Computed values

[r²SCAN with HSE06 band edges] MgZn7Se8 (space group F-43m), interstitial Cu, an ordered alloy, with the pure elements as reservoirs (remark: a lower state may be missing; not checked against measurements): ΔHf (EF = E_VBM + Eg/2) = 1.22 eV, most stable charge state with the Fermi level at midgap = 1 e